r2SCAN+rVV10 predicts that PtNiTe₁₀ (C2/m) has an electronic density of states near the Fermi level (within about 0.4 eV) of 0.380 states/eV per atom.

N12-SX predicts that a neutral La vacancy (14-fold site) in La3Rh2 (R-3) (30-atom cell) has an electronic density of states near the Fermi level (within about 0.4 eV) of 0.553 states/eV per atom.

DFT (PBEsol) gives Sc replacing Y in CaCu5-type Fe₅Y (1/6 substitution) an electronic density of states near the Fermi level (within about 0.4 eV) of 0.987 states/eV per atom, a spin polarization ratio near the Fermi energy of 0.93 %, a total magnetization of the cell of 53.21 μB and a largest single-site spin moment (m_max) of 2.020 μB.

r2SCAN+D3(BJ)-ATM predicts that W substituting for In in rock-salt InAs (Fm-3m) (1 in 16) has an electronic density of states near the Fermi level (within about 0.4 eV) of 0.409 states/eV per atom.

BEEF-vdW predicts that InAg₇ (Fm-3m) has an electronic density of states near the Fermi level (within about 0.4 eV) of 0.244 states/eV per atom.

DFT (LDA) gives a neutral missing O atom in Cu₆YO₈ (Fm-3m) (60 atoms/cell) an electronic density of states near the Fermi level (within about 0.4 eV) of 0.450 states/eV per atom.

HISS predicts that Cu replacing Pt (13-fold site) in PdPt₂Ge (Fmmm) (1/16 substitution) has an electronic density of states near the Fermi level (within about 0.4 eV) of 0.197 states/eV per atom.

DFT (PBEsol) gives Sc replacing Hf (10-fold site) in In₄Hf₃ (P4/mbm) (1/12 substitution) an electronic density of states near the Fermi level (within about 0.4 eV) of 0.662 states/eV per atom.

DFT (PBEsol) gives a neutral missing Si atom (site 1 of 3) in AlPd₃La₂Si₄ (P-4m2) (40 atoms/cell) an electronic density of states near the Fermi level (within about 0.4 eV) of 0.382 states/eV per atom.

DFT (PBEsol) gives SnGaAg₆ (P4/mmm) (remark: doubtful) an electronic density of states near the Fermi level (within about 0.4 eV) of 0.283 states/eV per atom.

DFT (PBEsol) gives WSiGe (Amm2) an electronic density of states near the Fermi level (within about 0.4 eV) of 0.371 states/eV per atom.

rev-vdW-DF2 predicts that As replacing Se (site 6 of 7) in ordered HfSe₁.₇₅Te₀.₂₅ (P3m1) (1/21 substitution) has an electronic density of states near the Fermi level (within about 0.4 eV) of 0.180 states/eV per atom.

WC gives AlZrSc₂C (P4/mmm) an electronic density of states near the Fermi level (within about 0.4 eV) of 0.419 states/eV per atom.

DFT (r2SCAN) gives B replacing C in GaTi₂C MAX phase (1/8 substitution) an electronic density of states near the Fermi level (within about 0.4 eV) of 0.380 states/eV per atom.

hybrid DFT (HSE06) predicts that Sn replacing Si in B20 NiSi (P2₁3) (6.25% Sn doping) has an electronic density of states near the Fermi level (within about 0.4 eV) of 0.256 states/eV per atom.

DFT (r2SCAN) gives the neutral H interstitial in Sn₂Pt₃ (Cmcm) (30 atoms/cell) an electronic density of states near the Fermi level (within about 0.4 eV) of 0.348 states/eV per atom.

r2SCAN+SOC gives Pb substituting for Sb (4-fold site) in BaPd2Sb2 (P4/nmm) (1 in 12) an electronic density of states near the Fermi level (within about 0.4 eV) of 0.503 states/eV per atom.

MS1 gives Pb replacing Mg in InLa₂MgN (P4/mmm) (1/6 substitution) an electronic density of states near the Fermi level (within about 0.4 eV) of 0.381 states/eV per atom.

AM05 gives a neutral missing Nb atom (12-fold site) in FeNb₆As₂ (P31m) (27 atoms/cell) an electronic density of states near the Fermi level (within about 0.4 eV) of 0.705 states/eV per atom.

r2SCAN+SOC gives Ti₈CN₄ (P-4m2) an electronic density of states near the Fermi level (within about 0.4 eV) of 0.516 states/eV per atom.

DFT (PBEsol) predicts that Ni₃Hf₂ (Cmce) has an electronic density of states near the Fermi level (within about 0.4 eV) of 0.915 states/eV per atom.

GAM predicts that a neutral Cu vacancy (next to 10 Zn) in MgCu3Zn9 (P-1) (26-atom cell) has an electronic density of states near the Fermi level (within about 0.4 eV) of 0.249 states/eV per atom.

MS-PBEl gives In₃As₂Sb (P-3m1) an electronic density of states near the Fermi level (within about 0.4 eV) of 0.475 states/eV per atom.

mBEEF gives AlCu₆Mg (P-6m2) an electronic density of states near the Fermi level (within about 0.4 eV) of 0.283 states/eV per atom.

DFT (r2SCAN) gives Nb replacing Ti in CoFeTi₂Sb₂ (P-4m2) (1/8 substitution) an electronic density of states near the Fermi level (within about 0.4 eV) of 0.309 states/eV per atom, a spin polarization ratio near the Fermi energy of -75.79 %, a total magnetization of the cell of 3 μB and a largest single-site spin moment (m_max) of 1.887 μB.

hybrid DFT (HSE06) predicts that a neutral Ti-on-La antisite defect in Ti₂LaBaO₅ (P4/mmm) (36 atoms/cell) has an electronic density of states near the Fermi level (within about 0.4 eV) of 0.251 states/eV per atom.

DFT (PBEsol) predicts that a neutral missing Cu atom in Cu₄Au (C2/m) (30 atoms/cell) (remark: doubtful: it relaxed to a cell whose proportions differ from the given one's by over 8%) has an electronic density of states near the Fermi level (within about 0.4 eV) of 0.298 states/eV per atom.

DFT (PBEsol) predicts that Ga₃Lu₅O (Fmmm) has an electronic density of states near the Fermi level (within about 0.4 eV) of 0.530 states/eV per atom.

hybrid DFT (HSE06) predicts that Ga₇AuLa₂ (P-4m2) has an electronic density of states near the Fermi level (within about 0.4 eV) of 0.225 states/eV per atom.

AM05 predicts that P replacing As (site 2 of 4) in Mn₄As₆S₃ (R3m) (1/12 substitution) (remark: doubtful: the average over energy may be far from the value at the Fermi level itself, and can even change the other way) has an electronic density of states near the Fermi level (within about 0.4 eV) of 0.296 states/eV per atom.

OFR2 predicts that SnGa₆Ag (P4/mmm) has an electronic density of states near the Fermi level (within about 0.4 eV) of 0.367 states/eV per atom.

r2SCAN+SOC gives Hf replacing Zr (next to 2 In and 10 Zr) in InZr₅ (P-62m) (1/30 substitution) an electronic density of states near the Fermi level (within about 0.4 eV) of 0.905 states/eV per atom.